Simulation summary

* trigonal Al2InN3 (11-20) [P3m1], 8.1 Å slab: DFT-PBE EA 4.10 eV